PET-MAD-S 1.6 (machine-learned potential) run on ordered Sc0.75In0.25N (C2/m, monoclinic), (001) biaxial strain, ε = -2% finished: E_strain = 12.29 meV per atom, average in-plane normal stress (+ tensile, − compressive) = -8.857 GPa
MACE-MPA-0 (machine-learned potential) run on C15 LaNi2 (Fd-3m), +0.5% biaxial strain in the (111) plane finished: E_strain = 0.363 meV per atom, average in-plane normal stress (+ tensile, − compressive) = 0.703 GPa
Stillinger-Weber (force field) run on CdHgZnTe3 (P3m1), -2.4% biaxial strain in the (0001) plane finished: E_strain = 9.943 meV per atom, average in-plane normal stress (+ tensile, − compressive) = -2.087 GPa
DFT-PBEsol run on ordered In0.5Ga0.5As0.25Sb0.75 (Cm, monoclinic), (001) biaxial strain, ε = +1.5% finished: E_strain = 3.346 meV per atom, average in-plane normal stress (+ tensile, − compressive) = 1.178 GPa
Stillinger-Weber (force field) run on ordered Cd0.75Hg0.25Se0.5Te0.5 (Pmm2, orthorhombic), (001) biaxial strain, ε = -2% finished: E_strain = 5.286 meV per atom, average in-plane normal stress (+ tensile, − compressive) = -1.376 GPa
PET-MAD-S 1.6+D3(BJ) (machine-learned potential) run on TiSn2Ba3O9 (P4/mmm, tetragonal), (100) biaxial strain, ε = -1.6% finished: E_strain = 7.769 meV per atom, average in-plane normal stress (+ tensile, − compressive) = -5.948 GPa
MACE-MPA-0 (machine-learned potential) run on CuGd2O4 (I4/mmm, tetragonal), (001) biaxial strain, ε = +1.5% finished: E_strain = 6.619 meV per atom, average in-plane normal stress (+ tensile, − compressive) = 5.312 GPa
PET-OMat-S (machine-learned potential) run on face-centered cubic Co, (001) biaxial strain, ε = +1.2% finished: E_strain = 2.219 meV per atom, average in-plane normal stress (+ tensile, − compressive) = 2.616 GPa
PET-MAD-S 1.6 (machine-learned potential) run on Au4Li12SO11 (Amm2, orthorhombic), +1.5% strain applied along the [010] axis finished: E_strain = 0.835 meV per atom, σ (uniaxial, tension positive) = 1.575 GPa
PET-MAD-S 1.6 (machine-learned potential) run on SnS2 (Fd-3m, cubic), +2% strain applied along the [110] axis finished: E_strain = 1.996 meV per atom, σ (uniaxial, tension positive) = 1.351 GPa
r²SCAN+rVV10 run on PbSi2CGe2 (P3m1, trigonal), (0001) biaxial strain, ε = -1.6% (remark: doubtful) finished: E_strain = 5.725 meV per atom
MACE-MPA-0 (machine-learned potential) run on SnTiBa2O6 (P4/mmm, tetragonal), -1% strain applied along the [001] axis finished: E_strain = 0.906 meV per atom, σ (uniaxial, tension positive) = -2.120 GPa